Simulation summary

tetragonal ZnGa$_2$Te$_4$ (zinc gallium telluride) in P-42m by r2SCAN shifted to the HSE06 gap + spin-orbit coupling → n$_o$(589 nm) 3.49, c-axis refractive index at 589 nm 3.54
MgPdZn in Cmcm by r²SCAN → second-order elastic constant C$_{11}$ 121 GPa, second-order elastic constant C$_{12}$ 89.1 GPa, second-order elastic constant C$_{13}$ 97.8 GPa, second-order elastic constant C$_{22}$ 148 GPa, second-order elastic constant C$_{23}$ 66.5 GPa, second-order elastic constant C$_{33}$ 134 GPa
C12H14MgN4O10 in P-1 by HSE → calculated electronic band gap 4.69 eV
trigonal YAgGa$_2$Al$_2$ in P-3m1 by r²SCAN → CIELAB lightness L* 82, CIELAB red-green coordinate a* -1, color parameter b* 2, C* 2
monoclinic C$_{10}$H$_{15}$N$_3$O$_2$ in P2/c by r2SCAN+rVV10 shifted to the HSE06 gap → calculated offset of the absorption onset above the band gap 0.07 eV, lowest photon energy with direct absorption coefficient α$_{dir}$ ≥ 10 μm⁻¹ 2.53 eV, α at 589 nm (direct transitions only) 0.00 per μm, maximum theoretical PV efficiency for a 0.5-micrometer-thick absorber (direct absorption only) 13.6 %
perovskite LaErO$_3$ by r²SCAN → mean Bader charge on lanthanum atoms 2.11 e, mean Bader charge on erbium atoms 2.15 e, mean Bader charge on oxygen atoms -1.42 e
tetragonal FrBa$_2$Cr$_2$F$_{11}$ in I4/mmm by r2SCAN+U → mean Bader charge on francium atoms 0.97 e, mean Bader charge on barium atoms 1.75 e, mean Bader charge on chromium atoms 2.04 e, mean Bader charge on fluorine atoms -0.78 e
tetragonal Ti$_4$MoN$_4$ in I4/m by r²SCAN (remark: metallic, and in good metals electrons carry most of the heat) → Wiedemann–Franz estimate of the electron thermal conductivity in PBEsol at 300 K 28 W/m·K, Pugh ratio (K/G) 1.55, longitudinal elastic wave velocity (v$_l$) 9.14 km/s, transverse sound velocity 5.38 km/s, v$_m$ 5.97 km/s, characteristic Debye temperature Θ 814 K, minimal lattice thermal conductivity (k$_{min}$) 2.3 W/m·K